DFT results

Crystal  Space group  Method  Result
monoclinic CuPd3S  No. 4  DFT-r2SCAN  ρλ figure of merit along the worst transport axis 23.2 ×10⁻¹⁶ Ω m²
orthorhombic Co2LaZn3  No. 51  DFT-r2SCAN  ρλ figure of merit along the worst transport axis 39.9 ×10⁻¹⁶ Ω m²
Ni2MnIn  I4/mmm  DFT-r2SCAN  ρλ figure of merit along the worst transport axis 12.4 ×10⁻¹⁶ Ω m²; current spin polarisation P 63 %
monoclinic Ag6CaY  No. 12  DFT-r2SCAN  ρλ figure of merit along the worst transport axis 16.0 ×10⁻¹⁶ Ω m²